First-principles data

bare Rh(111), surface Rh atom (bonded to 9 Rh, and to C and Ga of the adsorbate; 0.2 Å above the adsorbate-free surface's top heavy atom) beside reacted GaMe3 (split into CH3Ga (on Rh) and 2 × CH3 (on Rh)), coverage 1.01 per nm² / r²SCAN ΔSCF on r²SCAN+rVV10 geometries (remark: its lab check passed, but had no case like this; other products may be lower) / Rh 3d5/2 core-level binding energy (CLBE, Fermi-level reference, aligned to one measured peak): 307.13 eV / EB(Rh 3d5/2) − EB(substrate Rh 3d5/2): -0.09 eV / Rh 3d5/2 CLS in the initial-state approximation, relative to the substrate peak: -0.32 eV / final-state relaxation term in BE(Rh 3d5/2) − BE(substrate Rh 3d5/2): 0.23 eV